First-principles data

r²SCAN gives Y4CAsS2 in I4/mmm a mean interband ε2 from 800 to 2500 nm of 3.8.
r²SCAN gives MAB phase Mo$_2$AlB$_2$ a mean interband ε2 from 800 to 2500 nm of 15.
r²SCAN+rVV10 gives La3Bi2Se in P-3m1 a mean interband ε2 from 800 to 2500 nm of 6.3.
r²SCAN predicts that Ti$_4$CrIr$_3$ in #123 has a mean interband ε2 from 800 to 2500 nm of 37.
r²SCAN gives TiNbFe$_2$ in #123 a mean interband ε2 from 800 to 2500 nm of 31.
r²SCAN predicts that Ag$_5$Zn in #155 has a mean interband ε2 from 800 to 2500 nm of 22.
r²SCAN gives MgMo$_2$Si$_2$ in #127 a mean interband ε2 from 800 to 2500 nm of 8.0.
r²SCAN predicts that TaSiAs in #129 has a mean interband ε2 from 800 to 2500 nm of 17.
r²SCAN gives Sc$_8$CN$_3$S$_3$ in #166 a mean interband ε2 from 800 to 2500 nm of 11.
r²SCAN gives Ag$_4$Au$_2$In in #12 a mean interband ε2 from 800 to 2500 nm of 18.
r²SCAN gives Ti$_3$Ni$_5$ in #123 a mean interband ε2 from 800 to 2500 nm of 22.
r²SCAN predicts that Cu3Au2Ga in Cmmm has a mean interband ε2 from 800 to 2500 nm of 27.
r²SCAN gives AlTi$_4$N$_2$S in #187 a mean interband ε2 from 800 to 2500 nm of 33.
r²SCAN predicts that Ca2Ga3Al in Cm has a mean interband ε2 from 800 to 2500 nm of 27.
r²SCAN predicts that Mo2Pd5Pt5 in C2/m has a mean interband ε2 from 800 to 2500 nm of 80.
r²SCAN predicts that LaRh2P in Cmcm has a mean interband ε2 from 800 to 2500 nm of 29.
r²SCAN+rVV10 gives La$_6$NTe$_5$ in #12 a mean interband ε2 from 800 to 2500 nm of 13.
r²SCAN gives La$_2$Ir$_4$SnGe$_3$ in #115 a mean interband ε2 from 800 to 2500 nm of 31.
r²SCAN gives NdSe$_2$ in #129 a mean interband ε2 from 800 to 2500 nm of 0.75.
r²SCAN gives LaNiB4 in I4/mmm a mean interband ε2 from 800 to 2500 nm of 28.
r²SCAN gives Nb$_4$InAlC$_2$ in #187 a mean interband ε2 from 800 to 2500 nm of 25.
r²SCAN+rVV10 gives Y$_4$GaTe$_2$Se in #10 a mean interband ε2 from 800 to 2500 nm of 13.
r²SCAN gives SrCa2Si6 in C2/m a mean interband ε2 from 800 to 2500 nm of 3.5.
r²SCAN predicts that Hf$_3$MoZn$_2$ in #65 has a mean interband ε2 from 800 to 2500 nm of 33.
r²SCAN gives Y$_2$Cu$_2$Ag in #127 a mean interband ε2 from 800 to 2500 nm of 36.
r²SCAN gives Ta$_4$InGeC$_2$ in #187 a mean interband ε2 from 800 to 2500 nm of 37.
r²SCAN+rVV10 predicts that Ag$_2$ZnAlSe$_4$ in #82 has a mean interband ε2 from 800 to 2500 nm of 5.3.
r²SCAN predicts that La$_2$FeCuC in #123 has a mean interband ε2 from 800 to 2500 nm of 29.
r²SCAN+rVV10 gives Ba$_2$Au$_2$Bi in #71 a mean interband ε2 from 800 to 2500 nm of 14.
r²SCAN gives LaCu2AlGe in P4/nmm a mean interband ε2 from 800 to 2500 nm of 26.
r²SCAN+rVV10 gives InZr$_4$Te$_8$ in #166 a mean interband ε2 from 800 to 2500 nm of 13.
r²SCAN+rVV10 predicts that HfNbTe$_4$ in #164 has a mean interband ε2 from 800 to 2500 nm of 19.